DFT results

| Formula | Symmetry | System | Functional | Remark | Result |
|---|---|---|---|---|---|
| CH4/C49-TiSi2(021) (Si-terminated, a < c < b) | - | - | rev-vdW-DF2 | this method missed its lab check on binding energies | harmonic free energy of adsorption at 10 Pa (200 °C) 0.68 eV; harmonic free energy of adsorption at 10 Pa (300 °C) 0.83 eV; harmonic free energy of adsorption at 10 Pa (400 °C) 0.98 eV |
| GaAs (gallium(III) arsenide) | F-43m | magnesium on the gallium site at the undissociated screw dislocation, Burgers vector 1/2⟨110⟩, line along ⟨110⟩, core structure: glide set, reconstructed with a double period, one defect per 16.0 Å of line | r²SCAN | - | distance from Mg to its nearest atom (in the bulk, charge -1) 2.54 Å; Löwdin charge of Mg (in the bulk, charge -1) 1.43 e |
| a free-standing (-101) film of 16 cation layers cut from monoclinic (P21/c) HfO2 | - | bare | r2SCAN+rVV10 | not checked against measurements | mean bond length of O bound to 2 cations (at the surface) 2.01 Å; mean Bader charge of O bound to 2 cations (at the surface) -1.27 e; mean bond length of O bound to 3 cations (at the surface) 2.11 Å; mean Bader charge of O bound to 3 cations (at the surface) -1.30 e |
| reaction CCCC* → 2 C2* on Al-terminated θ-CuAl2(001) | - | - | harmonic transition-state theory on RPBE//rev-vdW-DF2 | the surface itself rearranges | log10 of the forward rate constant in s⁻¹ (200 °C) -0.7; log10 of the forward rate constant in s⁻¹ (300 °C) 1.8; log10 of the forward rate constant in s⁻¹ (400 °C) 3.5; log10 of the backward rate constant in s⁻¹ (300 °C, per site at unit coverages) 3.7 |